Simulation summary

4H-silicon carbide, interstitial Ti atom
functional: G₀W₀@r²SCAN + r²SCAN relaxation energies
remark: a lower state may be missing; less sure for a partly filled d or f shell; an unsure finite-size correction; the host's gap may be too narrow; not converged with the cell's size; not checked against measurements
transition level above valence band (+4/+3): 0.52 eV

Al7BN8 (Cm), interstitial Mg, an ordered alloy
functional: DD-RSH-CAM
remark: a lower state may be missing; the guest may have taken a host atom's site; the carriers may be the host's own; a charge may not be stable; this method missed its lab check
transition level above valence band (+2/+1): 3.58 eV
transition level below conduction band (+2/+1): 2.34 eV
transition level above valence band (+1/0): 3.63 eV
transition level below conduction band (+1/0): 2.28 eV

Ag on Mo's site in free-standing monolayer 2H-MoS2
functional: rev-vdW-DF2
remark: such values missed their lab check
transition level above valence band (-1/-2): 2.14 eV
transition level below conduction band (-1/-2): -0.41 eV
transition level relative to the vacuum level (-1/-2): -4.02 eV

c-boron nitride, Mg substituting for B
functional: HSE06
remark: the host's gap may be too narrow; not checked against measurements
transition level above valence band (0/-1): 0.82 eV
transition level below conduction band (0/-1): 4.97 eV

monolayer phosphorene (free-standing) containing H_P
functional: HSE06
remark: such values missed their lab check
transition level above valence band (0/-1): 1.87 eV
transition level below conduction band (0/-1): -0.28 eV
transition level relative to the vacuum level (0/-1): -3.59 eV

Si2ON2 (Cmc21), Ba on Si's site
functional: G₀W₀@r²SCAN + r²SCAN relaxation energies
remark: the host's gap may be too narrow; the carriers probably lie mostly on the host's atoms; not converged with the cell's size; not checked against measurements
transition level above valence band (-1/-2): 3.33 eV

O on Te's site beside a vacancy of Te across the layer in free-standing monolayer 2H-MoTe₂
functional: r²SCAN+rVV10+SOC
remark: such values missed their lab check
transition level above valence band (+2/+1): -0.56 eV
transition level below conduction band (+2/+1): 1.59 eV
transition level relative to the vacuum level (+2/+1): -5.50 eV
transition level above valence band (+1/0): -0.25 eV
transition level below conduction band (+1/0): 1.28 eV
transition level relative to the vacuum level (+1/0): -5.19 eV

magnesia (MgO), Nb substituting for Mg
functional: DD-RSH-CAM
remark: less sure for a partly filled d or f shell; the host's gap may be too wide
transition level above valence band (+3/+2): 3.79 eV
transition level below conduction band (+3/+2): 4.73 eV
transition level above valence band (+2/+1): 4.88 eV
transition level below conduction band (+2/+1): 3.65 eV
transition level above valence band (+1/0): 5.96 eV
transition level below conduction band (+1/0): 2.57 eV

indium(III) arsenide (InAs), Zr substituting for In
functional: HSE06 + a hydrogenic model with r²SCAN's band mass
remark: spin-orbit coupling matters here, and is left out; less sure for a partly filled d or f shell; this method missed its lab check
transition level above valence band (+1/0): 0.43 eV
transition level below conduction band (+1/0): 0.00 eV

C substituting for S in free-standing monolayer 1T-HfS₂
functional: HSE06
remark: one charge is never the lowest in HSE06 (negative U); such values missed their lab check
transition level above valence band (-1/-2): 1.32 eV
transition level below conduction band (-1/-2): 0.86 eV
transition level relative to the vacuum level (-1/-2): -5.74 eV

zinc-blende InP (F-43m), Ir on In's site
functional: G₀W₀@r²SCAN + r²SCAN+rVV10 relaxation energies
remark: spin-orbit coupling matters here, and is left out; less sure for a partly filled d or f shell; not converged with the cell's size; not checked against measurements
transition level above valence band (+2/+1): 0.34 eV
transition level above valence band (+1/0): 0.88 eV
transition level above valence band (0/-1): 1.12 eV

W_Se–V_Se complex with both defects in the same Se plane of free-standing monolayer 2H-WSe₂
functional: r²SCAN+rVV10
remark: such values missed their lab check
transition level above valence band (0/-1): 1.41 eV
transition level below conduction band (0/-1): 0.29 eV
transition level relative to the vacuum level (0/-1): -3.93 eV

interstitial Ni in a-SiN:H with 20 at.% H, mean over cells' lowest sites
functional: r²SCAN+rVV10 on r²SCAN geometries
remark: not checked against measurements; the glass is a bond-switching model; the guest binds to a flaw of the glass in some cells
transition level above valence band (+2/+1): 0.75 eV
transition level above valence band (0/-1): 2.65 eV

gallium(III) phosphide (GaP), Ga self-interstitial, in its lowest form at each charge
functional: DD-r²SCAN
remark: not checked against measurements
transition level above valence band (+3/+2): 0.24 eV
pressure coefficient of the transition level's height above the valence band (+3/+2): -13 meV/GPa
pressure coefficient of the transition level's depth below the conduction band (+3/+2): -5 meV/GPa

InGaZnO4 (P2/m), Sn on Ga's site next to interstitial H, with its cations ordered, net spin 1 μB at charge +1 and 0 μB at charge 0, in a metastable form at charge 0
functional: HISS
remark: one charge is never the lowest (negative U); the pair isn't bound at some charges; this method missed its lab check
transition level above valence band (+1/0): 3.15 eV
transition level below conduction band (+1/0): 0.89 eV

monoclinic HfO2 (P21/c), C on O's site next to interstitial Li, in its lowest form at each charge
functional: DD-r²SCAN
remark: not checked against measurements
transition level above valence band (+1/0): 2.90 eV
pressure coefficient of the transition level's height above the valence band (+1/0): -11 meV/GPa
pressure coefficient of the transition level's depth below the conduction band (+1/0): 19 meV/GPa